Task: estimate the r2SCAN meta-GGA result for Cs2EuO12P4 [I-4, tetragonal].
Answer: electron density-of-states effective mass 0.34 m₀, effective density of states in the conduction band at 300 K 5e+18 per cm³, CB1–CB2 separation within the CBM spin channel 1.06 eV, energy offset to the CBM of the other spin channel 0.07 eV, valence band DOS mass 26 m₀ and valence-band effective DOS at 300 K 3.4e+21 per cm³

Task: estimate the r²SCAN+U result for BaNiO8S2 [C2/m, monoclinic].
Answer: electron density-of-states effective mass 20 m₀, effective density of states in the conduction band at 300 K 2.2e+21 per cm³, CB1–CB2 separation within the CBM spin channel 0.04 eV, effective mass (holes) 5.1 m₀, valence band DOS mass 6.1 m₀ and valence-band effective DOS at 300 K 3.8e+20 per cm³